With DFT-PBE, we obtain for the AlPO4 (1 0 0) surface [I-4, no. 82] (slab thickness = 5.1 Å) an E_vac − E_CBM of 2.63 eV. With DFT (LDA), we obtain for the (010) surface of Mg3Zn2O5 [Immm] (4.2 Å film) an E_vac − E_CBM of 3.07 eV.